Computed values

hybrid DFT (HSE06) predicts that ordered PbGe₀.₅Sn₀.₅ (space group P3m1) has a near-Fermi-level density of states (DOS, window half-width ≈ 0.2 eV) of 0.112 states/eV per atom.
hybrid DFT (HSE06) predicts that InNbO3 (space group P4mm) has a ΔE_f of -2.1 eV/atom.
DFT (PBEsol) predicts that NiCo₃Mn (space group Cm) (remark: doubtful) has a net spin moment of 0.4 μB/atom.
rSCAN gives AlCr (space group Pm3̄m) (remark: not the ground state) a calculated E_gap of 0.0 eV.
DFT (PBEsol) predicts that PbGeSi₂O₈ (space group Immm) (remark: without LO-TO splitting) has a highest phonon wavenumber at q = 0 (without LO–TO splitting) of 849 cm-1.
rVV10 predicts that PtSnTiS₆ (space group R3) has a volume per atom of 21 A^3/atom.
DFT (r2SCAN) gives ordered ZnS₀.₂₅Se₀.₇₅ (space group I4̄2m) (ε_[001] = +2%, uniaxial) a low-frequency dielectric constant of 9.
AM05 gives half-Heusler ZnLiAs (space group F4̄3m) a volume per atom of 17 A^3/atom.
DFT (PBEsol) predicts that MgBePH (space group P3m1) has a lowest ω_opt(Γ) (< 0 if imaginary) of 175.6 cm-1.
DFT-LDA gives Ca₆SSe₅ (space group C2/m) a volume per atom of 24 A^3/atom.
hybrid DFT (HSE06) predicts that Ag2ZnGeSe2Te2 (space group C2) has a volume per atom of 28 A^3/atom.
AM05 gives GaIrV (space group I4mm) a product of resistivity and electron mean free path in the ab plane of 13.70 10⁻¹⁶ Ω m² and a ρ_0λ along c of 7.641 10⁻¹⁶ Ω m².